L21 Co2FeAl, -3.6% strain along [001], no Poisson relaxation by EAM (force field) → lowest Γ-point phonon frequency excluding acoustic modes (imaginary reported as negative) 209.5 cm-1
ScIrGa2 (Cmcm) by DFT (r2SCAN) → lowest Γ-point phonon frequency excluding acoustic modes (imaginary reported as negative) 69.16 cm-1
KBrF2 (P6_3/mmc, hexagonal) by DFT (LDA) → lowest Γ-point phonon frequency excluding acoustic modes (imaginary reported as negative) -27.45 cm-1, average high-frequency dielectric constant 2.362, mean long-wavelength refractive index 1.537, ne − no 0.212
Ti3Mo5 (Cmmm, orthorhombic) by EAM (force field) → lowest Γ-point phonon frequency excluding acoustic modes (imaginary reported as negative) 144.8 cm-1
Ba4PtP (P2/m, monoclinic), (010) in-plane biaxial strain of +1% by DFT-PBEsol → lowest Γ-point phonon frequency excluding acoustic modes (imaginary reported as negative) 44.37 cm-1
SrRhZn (P-6m2) by PET-OMat-S (machine-learned potential) → lowest Γ-point phonon frequency excluding acoustic modes (imaginary reported as negative) 97.63 cm-1
TiNbMo4 (P-3m1, trigonal) by DFT (r2SCAN) → lowest Γ-point phonon frequency excluding acoustic modes (imaginary reported as negative) 175.3 cm-1
Sc2ZrIn (P4/mmm, tetragonal), (001) in-plane biaxial strain of -2% by DFT-PBEsol → lowest Γ-point phonon frequency excluding acoustic modes (imaginary reported as negative) 104.4 cm-1
Zn3PI3 (Pm, monoclinic), -3.6% strain along [100], no Poisson relaxation by DFT (r2SCAN) → lowest Γ-point phonon frequency excluding acoustic modes (imaginary reported as negative) 37.56 cm-1, average high-frequency dielectric constant 5.500, mean long-wavelength refractive index 2.345
CsInCdBr6 (P312, trigonal) by hybrid DFT (HSE06) → lowest Γ-point phonon frequency excluding acoustic modes (imaginary reported as negative) 34.13 cm-1
Zn3CdSe4 (Amm2) by Stillinger-Weber (force field) → lowest Γ-point phonon frequency excluding acoustic modes (imaginary reported as negative) 32.77 cm-1
Li6YLuP4 (C2/m), on the lattice of Li6YLuAs4 by DFT (r2SCAN) → lowest Γ-point phonon frequency excluding acoustic modes (imaginary reported as negative) 77.49 cm-1